Calculated properties

- amorphous SiO2 bearing 4.1 silicon-bound CH3 groups per square nanometer, C atom (in a molecule with no bond to the surface; bonded to 3 C and Hf; one of 2 alike) of intact adsorbed Hf(MeCp)2Me(OMe), adsorption density 0.69 nm⁻²: PBEsol ΔSCF on r2SCAN+rVV10 geometries (remark: its lab check passed, but had no case like this; one small patch, and a learned potential made the glass) C 1s core-electron binding energy (CEBE) from the adsorbate-free substrate's vacuum level on a scale anchored to one measured line 289.22 eV
- bare Si(100), with buckled dimers (p(2×2)), C atom (in C8H24N4Ta; bonded to 3 H and N; one of 8 alike) of reacted Ta(NMe2)5 (split into C6H18N3Ta (on Si) and 2 × C2H6N (on Si)), coverage 0.85 per nm²: PBEsol ΔSCF on r2SCAN+rVV10 geometries (remark: its lab check passed, but had no case like this; other products may be lower) C 1s core-electron binding energy (CEBE) from the adsorbate-free substrate's vacuum level on a scale anchored to one measured line 291.23 eV
- pristine AlN (10-10) facet, C atom (in C2H6N; bonded to 3 H and N; one of 2 alike) of reacted SiH(NMe2)3 (split into C4H13N2Si (on Al and N) and C2H6N (on Al)), adsorption density 1.08 nm⁻²: r2SCAN ΔSCF on r2SCAN+rVV10 geometries (remark: its lab check passed, but had no case like this; other products may be lower) C 1s core-electron binding energy (CEBE) from the adsorbate-free substrate's vacuum level on a scale anchored to one measured line 290.12 eV
- gaseous acetylene (C2H2), C atom (bonded to H and C; one of 2 alike), isolated molecular species: HSE06 ΔSCF on r2SCAN+rVV10 geometries vacuum-referenced C 1s core-level binding energy calibrated against one experimental peak 291.40 eV, C 1s CLS relative to C coordinated to 4 H in an isolated CH4 molecule 0.56 eV
- hydroxylated m-HfO2(-111) slab with 2.3 singly coordinated and 2.3 bridge-bonded OH groups per nm² of surface, C atom (bonded to 3 H and In, and to Hf of the surface) of intact adsorbed InMe3, adsorption density 0.76 nm⁻²: PBEsol ΔSCF on r2SCAN+rVV10 geometries (remark: its lab check passed, but had no case like this) C 1s core-electron binding energy (CEBE) from the adsorbate-free substrate's vacuum level on a scale anchored to one measured line 288.53 eV
- (2×2)-O_hcp/Ru(0001) at θ_O = 0.25, C atom (in C4H12N2Si; bonded to 3 H and N; C-N 1.48 Å; one of 2 alike) of reacted SiH2(NMe2)2 (split into C4H12N2Si (on O and Ru) and 2 × H (on Ru)), adsorption density 0.99 nm⁻²: PBEsol ΔSCF on r2SCAN+rVV10 geometries (remark: its lab check passed, but had no case like this; other products may be lower) C 1s binding energy (referenced to the Fermi level, calibrated to one measured line) 285.07 eV
- bare α-Al2O3(0001), C atom (bonded to 3 H and C; 2.7 Å above the adsorbate-free surface's top heavy atom) of intact adsorbed Ru(EtCp)2, coverage 0.73 per nm²: PBEsol ΔSCF on r2SCAN+rVV10 geometries (remark: its lab check passed, but had no case like this) C 1s core-electron binding energy (CEBE) from the adsorbate-free substrate's vacuum level on a scale anchored to one measured line 290.65 eV
- bare RuAl(110), C atom (in C12H13Ru; bonded to 2 C and Ru, and to Ru of the surface) of reacted (benzene)(1,3-cyclohexadiene)ruthenium (split into C12H13Ru (on Al and Ru) and H (on Ru)), coverage 1.00 per nm²: PBEsol ΔSCF on r2SCAN+rVV10 geometries (remark: its lab check passed, but had no case like this; other products may be lower) C 1s binding energy (referenced to the Fermi level, calibrated to one measured line) 284.38 eV
- clean Mo(110), C atom (in C10H9ClHf; bonded to H, 2 C and Hf, and to Mo of the surface; one of 2 alike) of reacted HfCp2Cl2 (split into C10H9ClHf (on Mo), H (on Mo) and Cl (on Mo)), adsorption density 0.89 nm⁻²: PBEsol ΔSCF on r2SCAN+rVV10 geometries (remark: its lab check passed, but had no case like this; other products may be lower) C 1s binding energy (referenced to the Fermi level, calibrated to one measured line) 284.49 eV
- clean Cu(111), C atom (in C5H5; bonded to H and 2 C) of the adsorbed product of the step RuCp2 → Ru(C5H5)* + C5H5*, adsorption density 1.14 nm⁻²: PBEsol ΔSCF on r2SCAN+rVV10 geometries (remark: its lab check passed, but had no case like this; the product may have lower forms) C 1s binding energy (referenced to the Fermi level, calibrated to one measured line) 284.29 eV
- bare NiAl(110), C atom (bonded to 3 H and C; one of 4 alike) of intact adsorbed SiH3(NiPr2), coverage 1.08 per nm²: r2SCAN ΔSCF on r2SCAN+rVV10 geometries (remark: its lab check passed, but had no case like this; partly dissociated, with a bond stretched by over 18%; the hole is probably overscreened in this small cell) C 1s binding energy (referenced to the Fermi level, calibrated to one measured line) 284.59 eV
- gaseous tricarbonyl(1,3-cyclohexadiene)ruthenium (Ru(chd)(CO)3), C atom (bonded to H, 2 C and Ru; C-C 1.43 to 1.51 Å, C-Ru 2.22 Å; one of 2 alike), isolated molecular species: RPBE ΔSCF on r2SCAN+rVV10 geometries (remark: its lab check passed, but lacked some of these elements) vacuum-referenced C 1s core-level binding energy calibrated against one experimental peak 290.06 eV, C 1s CLS relative to C coordinated to 4 H in an isolated CH4 molecule -0.78 eV
- bare amorphous InGaZnO4, C atom (bonded to 3 H and Al; C-Al 2.03 Å) of intact adsorbed AlMe3, coverage 0.86 per nm²: HSE06 ΔSCF on r2SCAN+rVV10 geometries (remark: its lab check passed, but had no case like this; one small patch, and a learned potential made the glass; at best metastable, as a reacted form is lower) C 1s core-electron binding energy (CEBE) from the adsorbate-free substrate's vacuum level on a scale anchored to one measured line 289.69 eV
- Ir(111)-(2×2) with 0.25 ML of O in fcc sites, C atom (bonded to 2 C and 2 Co) of intact adsorbed dicobalt hexacarbonyl tert-butylacetylene, adsorption density 0.98 nm⁻²: PBEsol ΔSCF on r2SCAN+rVV10 geometries (remark: its lab check passed, but had no case like this; at best metastable, as a reacted form is lower) C 1s binding energy (referenced to the Fermi level, calibrated to one measured line) 284.20 eV
- gaseous (tert-butylimido)tris(ethylmethylamido)tantalum (Ta(NtBu)(NEtMe)3), C atom (bonded to 3 H and N; one of 3 alike), isolated molecular species: RPBE ΔSCF on r2SCAN+rVV10 geometries (remark: its lab check passed, but lacked some of these elements) vacuum-referenced C 1s core-level binding energy calibrated against one experimental peak 290.77 eV, C 1s CLS relative to C coordinated to 4 H in an isolated CH4 molecule -0.07 eV
- bare Rh(111), C atom (in C4H4S; bonded to H and 2 C, and to Rh of the surface; one of 2 alike) of reacted thiophene (rearranged), coverage 1.01 per nm²: RPBE ΔSCF on r2SCAN+rVV10 geometries (remark: its lab check passed, but had no case like this; other products may be lower) C 1s binding energy (referenced to the Fermi level, calibrated to one measured line) 284.13 eV